Formula & Symmetry & Case & Functional & Remark & Near-Fermi-level density of states (DOS, window half-width ≈ 0.4 eV) [states/eV per atom] \\
\hline
PbSO & #198 & - & DFT (PBEsol) & doubtful: the average over energy may be far from the value at the Fermi level itself, and can even change the other way & 0.586 \\
Zr$_{2}$Ta$_{4}$C$_{5}$Si & #6 & N$_{i}^{×}$ defect, 24 atoms per supercell & OFR2 & - & 0.320 \\